Computed values

- CaPt2GeSi (P4/nmm), neutral Pt-on-Si antisite, 30-atom cell, from the pure elements: WC (remark: doubtful: it includes the strain energy of another functional's geometry) E_form 1.93 eV
- GaAlNiIr₂Zr₃Mg (Pm, No. 6): HSE06 mean density of states in a window of roughly ±0.4 eV centred on EF 0.464 states/eV per atom
- (112̄0)-oriented rubidium oxide surface (R3̄m, No. 166), 6.3 Å film: PBEsol (remark: doubtful: the cells may differ in a second way, such as a distortion that only some of them made, so their differences needn't come from the stated change) electron affinity (EA) 1.52 eV
- Mg2RhAl4Ge2 (C2/m), Zn substituting for Al, 1 in 16: PBEsol lattice constant a 5.702 Å, cell length b 5.695 Å, unit cell dimension c 10.21 Å, ⟨d⟩ from the doped site to its 11 NNs 2.793 Å, relative change in mean atomic volume -0.476 %